Simulation summary

| Formula | Space group | Case | Theory | Remark | Result | observed |
|---|---|---|---|---|---|---|
| chalcopyrite zinc germanium diphosphide | I-42d | biaxial ε∥ = -0.5%, (110) plane | vdW-DF2 | - | direction-averaged hole mass mh (harmonic mean) 0.105 mₑ; strain energy Es 0.777 meV per atom; direction-averaged in-plane stress σip (positive for tension) -0.694 GPa | unstrained ZnGeP2 (I-42d): hole mass 0.5 m_e (260 to 430 K, transport) |
| tetragonal KSnTe2 | I4/mcm | - | HSE06 | doubtful: it includes the strain energy of another functional's geometry | E_form -0.60 eV atom⁻¹ | - |